{"compound": "wurtzite AlN", "space_group": "P63mc", "system": "Zn on Al's site next to interstitial H, charge -1, spin 1/2, about Cs symmetry, nucleus: N with 4 Al at 1.87 to 1.92 Å and 1 H at 2.14 Å, 2.14 Å from the atom with the most spin", "method": "DD-PBE0 on HSE06 geometries", "remark": "this charge is never the stable one", "isotropic ¹⁴N hfcc [MHz]": 11.8, "¹⁴N anisotropic hyperfine constant b (A∥ = a + 2b) [MHz]": 3.03, "¹⁴N quadrupole coupling constant e²qQ/h [MHz]": 0.13, "atomic spin population (Voronoi partitioning) [electrons]": 0.053}
{"compound": "c-boron nitride", "system": "nearest-neighbor Be(B)–Be(B) pair, charge -1, spin 1/2, about C2v symmetry, nucleus: N with 4 B at 1.56 to 1.58 Å, 5.11 Å from the atom with the most spin, mean of 2 alike", "method": "DD-PBE0 on HSE06 geometries", "isotropic ¹⁴N hfcc [MHz]": 1.65, "¹⁴N anisotropic hyperfine constant b (A∥ = a + 2b) [MHz]": 1.15, "¹⁴N quadrupole coupling constant e²qQ/h [MHz]": 0.06, "atomic spin population (Voronoi partitioning) [electrons]": 0.017}
{"compound": "α-gallium nitride", "system": "nearest-neighbor F(i)–Ca(Ga) pair, charge -1, spin 1/2, about C1 symmetry, nucleus: N with 4 Ga at 1.94 to 1.96 Å, 2.72 Å from the atom with the most spin", "method": "r2SCAN on HSE06 geometries", "remark": "in a test radical the isotropic part was over 25% off the all-electron value", "isotropic ¹⁴N hfcc [MHz]": 15.1, "¹⁴N anisotropic hyperfine constant b (A∥ = a + 2b) [MHz]": 5.65}